| Formula | Space group | Case | Functional | Remark | Result |
|---|---|---|---|---|---|
| discandium carbide (Sc2C) | R-3m | using the Y2C cell parameters | MS0 | - | electronic DOS in a window of about ±0.2 eV centered on the Fermi energy 0.836 states/eV per atom; mean Fermi speed 1.780 10⁵ m/s |
| Pt6AuSb | Fm-3m | - | DFT (r2SCAN) | - | electronic DOS in a window of about ±0.2 eV centered on the Fermi energy 0.813 states/eV per atom |
| TiTe2 | R-3m | - | HSE06+D3(BJ) | - | electronic DOS in a window of about ±0.2 eV centered on the Fermi energy 0.308 states/eV per atom; mean Fermi speed 5.676 10⁵ m/s |
| NbWIr6 | P-6m2 | - | hybrid DFT (HSE06) | - | electronic DOS in a window of about ±0.2 eV centered on the Fermi energy 0.359 states/eV per atom |
| Pd3Ge | Pm-3m | - | hybrid DFT (HSE06) | - | electronic DOS in a window of about ±0.2 eV centered on the Fermi energy 0.234 states/eV per atom; mean Fermi speed 2.803 10⁵ m/s |
| Mg3TiRh4 | P4/mmm | - | AM05 | - | electronic DOS in a window of about ±0.2 eV centered on the Fermi energy 0.387 states/eV per atom |
| WRh | Pmma | biaxial ε∥ = +1.2%, (010) plane | optB88-vdW | - | electronic DOS in a window of about ±0.2 eV centered on the Fermi energy 0.751 states/eV per atom; mean Fermi speed 5.189 10⁵ m/s |
| Rb2TaMnF6 | Fm-3m | - | DFT (PBEsol) | - | electronic DOS in a window of about ±0.2 eV centered on the Fermi energy 0.424 states/eV per atom; spin polarization ratio near the Fermi energy -94.29 %; highest spin magnetic moment among all atomic sites 4.117 μ_B |
| SrCuSi | P4/nmm | using the SrIrSi cell parameters | TPSS | - | electronic DOS in a window of about ±0.2 eV centered on the Fermi energy 0.477 states/eV per atom |
| Zr3N2 | R-3m | at 1.5 gigapascals | DFT-LDA | doubtful: the average over energy may be far from the value at the Fermi level itself, and can even change the other way | electronic DOS in a window of about ±0.2 eV centered on the Fermi energy 0.528 states/eV per atom |
| rock-salt InSe | Fm-3m | +3% uniaxial strain along [001] | DFT (r2SCAN) | - | electronic DOS in a window of about ±0.2 eV centered on the Fermi energy 0.410 states/eV per atom; mean Fermi speed 9.416 10⁵ m/s; strain energy per atom 1.014 meV per atom; uniaxial normal stress (compression negative) 0.586 GPa |
| TaHfMoS6 | P3m1 | - | r²SCAN+D3(BJ) | - | electronic DOS in a window of about ±0.2 eV centered on the Fermi energy 0.334 states/eV per atom; Hill shear modulus 30.34 GPa; E_VRH 76.26 GPa; second-order elastic constant C11 193.7 GPa; second-order elastic constant C12 67.08 GPa; second-order elastic constant C13 8.25 GPa |
| ZrIr2Zn | P4/mmm | biaxial ε∥ = +0.75%, (110) plane | DFT-LDA | - | electronic DOS in a window of about ±0.2 eV centered on the Fermi energy 0.221 states/eV per atom; mean Fermi speed 5.860 10⁵ m/s; strain energy per atom 1.943 meV per atom; ⟨σ∥⟩ (tension positive) 3.306 GPa |
| SrMg3Cu2 | P6/mmm | - | DFT (PBEsol) | - | electronic DOS in a window of about ±0.2 eV centered on the Fermi energy 0.566 states/eV per atom; Hill shear modulus 22.03 GPa; E_VRH 56.79 GPa; second-order elastic constant C11 62.92 GPa; second-order elastic constant C12 30.60 GPa; second-order elastic constant C13 33.12 GPa |
| AgCuAl2 | Cmme | - | hybrid DFT (HSE06) | - | electronic DOS in a window of about ±0.2 eV centered on the Fermi energy 0.235 states/eV per atom |
| Hf4RhCd | P4/mmm | - | DFT (PBEsol) | - | electronic DOS in a window of about ±0.2 eV centered on the Fermi energy 0.681 states/eV per atom; Hill shear modulus 51.75 GPa; E_VRH 136.9 GPa; second-order elastic constant C11 203.8 GPa; second-order elastic constant C12 89.48 GPa; second-order elastic constant C13 112.9 GPa |
| Cu3Te2 | P4mm | - | optB88-vdW | - | electronic DOS in a window of about ±0.2 eV centered on the Fermi energy 0.471 states/eV per atom |
| titanium monosulphide (TiS) | P63/mmc | - | hybrid DFT (HSE06) | doubtful: the average over energy may be far from the value at the Fermi level itself, and can even change the other way | electronic DOS in a window of about ±0.2 eV centered on the Fermi energy 0.349 states/eV per atom |
| B19 MoRh | - | [100], [001] shear strain component = +3% | r²SCAN+D3(BJ)-ATM | - | electronic DOS in a window of about ±0.2 eV centered on the Fermi energy 0.719 states/eV per atom; mean Fermi speed 5.250 10⁵ m/s; strain energy per atom 4.421 meV per atom; shear stress 3.299 GPa |
| Hf2Mo | Cmcm | ε_[010] = +1%, uniaxial | DFT (r2SCAN) | - | electronic DOS in a window of about ±0.2 eV centered on the Fermi energy 1.074 states/eV per atom |
| WAg2Ni | P4/mmm | - | SOGGA | - | electronic DOS in a window of about ±0.2 eV centered on the Fermi energy 1.302 states/eV per atom; mean Fermi speed 2.647 10⁵ m/s |
| Ti6AlSn | P4/mmm | - | SCAN | - | electronic DOS in a window of about ±0.2 eV centered on the Fermi energy 1.070 states/eV per atom |
| SbRh3 | Pm-3m | biaxial ε∥ = -1.2%, (001) plane | HISS | - | electronic DOS in a window of about ±0.2 eV centered on the Fermi energy 0.212 states/eV per atom; mean Fermi speed 5.183 10⁵ m/s; strain energy per atom 5.817 meV per atom; ⟨σ∥⟩ (tension positive) -5.372 GPa |
| NiCu4 | I4/m | using the PdCu4 cell parameters | hybrid DFT (HSE06) | - | electronic DOS in a window of about ±0.2 eV centered on the Fermi energy 0.305 states/eV per atom |